## gaseous NiI2, name: nickel diiodide
binary-encounter-Bethe (BEB) theory on Hartree-Fock orbitals with an ωB97M-V threshold results
remark: not checked against measurements; Hartree-Fock's electronic state may differ from DFT's
maximum total ionisation cross section by electron impact: 13.0 Å²
electron energy E_max at peak ionization cross section: 56 eV

## thermal ALD of CoSi on Co/Si-terminated CoSi(100) using Co(acac)2 followed by SiH2Cl2, doses: 10 Pa for 2 s then 100 Pa for 10 s, with 5 s purges, acac: acetylacetonate
a mean-field microkinetic model on RPBE//rev-vdW-DF2 (worse than guessing on published processes) results
remark: this model missed its lab check; growth from the precursor alone may be false; the model has no sink for the precursor's carbon, so any that stays limits growth; some by-products' volatility is assumed; no growth of CoSi; that may be false, as this functional puts deposition too far uphill
net Co GPC at 400 °C: 0.00 atoms/nm²
net Si GPC at 400 °C: 0.00 atoms/nm²